Computed values

crystal; symmetry; functional; result
IrO(PO4); C2/c; r2SCAN meta-GGA; "saturation magnetisation μ_0M_s 0.16 T; P(EF) -49 %"
CaGaF6; Fm-3m; r2SCAN meta-GGA; "saturation magnetisation μ_0M_s 0.083 T; P(EF) -100 %"
CaLaO2(O2); Cm; r2SCAN meta-GGA; saturation magnetisation μ_0M_s 0.13 T
Ba4AgAsI2; P2/m; r²SCAN+rVV10; "saturation magnetisation μ_0M_s 0.031 T; P(EF) -3 %"
Sr2Ca6Mg; P-6m2; r2SCAN meta-GGA; "saturation magnetisation μ_0M_s 0.007 T; P(EF) 6 %"
CuNi2(PO4)2; P21/c; r²SCAN+U; saturation magnetisation μ_0M_s 0.25 T
Sc2Zr4Ti; R3m; r2SCAN meta-GGA; "saturation magnetisation μ_0M_s 0.033 T; P(EF) -7 %"
Tl2SrPuCl8; P-1; r²SCAN+U; saturation magnetisation μ_0M_s 0.11 T
C32H28Co3N6O10; P-1; r²SCAN+rVV10; saturation magnetisation μ_0M_s 0.045 T
Na2IrTeO6; R3; r2SCAN meta-GGA; saturation magnetisation μ_0M_s 0.092 T
CaY4Mg5; P4/mmm; r2SCAN meta-GGA; "saturation magnetisation μ_0M_s 0.011 T; P(EF) -4 %"
Y6RhBi2; P-62m; r²SCAN+rVV10; "saturation magnetisation μ_0M_s 0.16 T; P(EF) 13 %"
KZnPd2F8; P-1; r2SCAN meta-GGA; saturation magnetisation μ_0M_s 0.066 T
Eu3Ti2O5; Immm; r²SCAN+U; "saturation magnetisation μ_0M_s 1.75 T; P(EF) 66 %"
type IV KGdP4O12; -; r2SCAN meta-GGA; saturation magnetisation μ_0M_s 0.34 T
La3Sn; Pm-3m; r2SCAN meta-GGA; "saturation magnetisation μ_0M_s 0.074 T; P(EF) -8 %"
K2CeCuF8; P-1; r2SCAN meta-GGA; saturation magnetisation μ_0M_s 0.061 T
MnInCr4S8; F-43m; r2SCAN meta-GGA; "saturation magnetisation μ_0M_s 0.34 T; P(EF) 85 %"
Cu2CoGa; P4/mmm; r2SCAN meta-GGA; "saturation magnetisation μ_0M_s 0.42 T; P(EF) 30 %"
NaAuNpSe3; Cmcm; r²SCAN+rVV10; saturation magnetisation μ_0M_s 0.24 T
PuOs2; Fd-3m; r2SCAN meta-GGA; "saturation magnetisation μ_0M_s 0.87 T; P(EF) 53 %"
Tl3Cu2CrF9; C2/m; r²SCAN+U; "saturation magnetisation μ_0M_s 0.21 T; P(EF) -100 %"
Mn2CoIr; I-4m2; r2SCAN meta-GGA; "saturation magnetisation μ_0M_s 0.45 T; P(EF) -50 %"
Ba5PuN4H2; Amm2; r2SCAN meta-GGA; saturation magnetisation μ_0M_s 0.17 T